Crystal & Case & Functional & Remark & Kinetic energy of the struck atom (at 6.66 fs) [eV] & Kinetic energy of the struck atom (at 8.53 fs) [eV] & Kinetic energy of the struck atom (at 12.38 fs) [eV] & Kinetic energy of the struck atom (at 18.51 fs) [eV] & Kinetic energy of the struck atom (at 27.65 fs) [eV] & Kinetic energy of the struck atom (at 40.94 fs) [eV] \\
\hline
WSe2 & lattice Se atom given an initial recoil energy, 2H polytype, bonded to 3 W, 150-atom supercell at 0 K, r2SCAN+rVV10 lattice, recoil along [0.8 -1 0.2 -0.14], 60° off a bond direction, passing 1.5 Å from the Se atom 3.0 Å ahead, single trajectory at 15.7 eV recoil & r2SCAN molecular dynamics & may be off, as a trajectory didn't conserve energy well & 14.81 & 14.32 & 13.11 & 11.01 & 8.34 & 6.09 \\